{"compound": "clean Ru(0001) surface", "system": "reaction Hf(MeCp)2Me(OMe) → C14H19HfO* + H* (by C-H scission; Hf(MeCp)2Me(OMe) = methoxo(methyl)bis(methylcyclopentadienyl)hafnium) at a full inhibitor layer of pyridine (bound by pyridine → pyridine*; 2.5 per nm²), 1.57 nm² supercell", "method": "r²SCAN+rVV10", "remark": "the inhibitors move aside, over an unknown barrier", "QTAIM charge of the reacting Ru atom at the transition state [e]": 0.09, "QTAIM charge of the reacting C atom at the transition state [e]": 0.41, "QTAIM charge of the reacting H atom at the transition state [e]": -0.06}